{"formula": "orthorhombic FeS2", "xc": "optB86b-vdW", "calculated bandgap [eV]": 0.8}
{"formula": "Ca2O4Sn", "sg": "Pbam", "case": "+3% biaxial strain in the (010) plane, other dimensions held", "xc": "r²SCAN", "calculated bandgap [eV]": 3.1, "experimental value": "unstrained Ca2O4Sn (Pbam): band gap 5.05 eV"}